First-principles data

formula	symmetry	system	theory	remark	lowest resonance frequency of phonon scattering from scattering phase shifts, sharp and broad resonances alike [THz]
carbon	Fd-3m	substitutional arsenic dopant, net charge +1 e	HSE06 (partly with r²SCAN force constants) + T-matrix	not checked against measurements; from a small supercell, whose images affect the defect strongly	9.3
3C-silicon carbide	-	cadmium dopant on a silicon site, net charge: +1, number of unpaired electrons: 3	HSE06 (partly with r²SCAN force constants) + T-matrix	not checked against measurements; the defect's scattering is probably a little low; a charged defect's resonance can depend on the cell's size; leaves out scattering by the defect's spin or reorientation; from a small supercell, whose images affect the defect strongly	3.8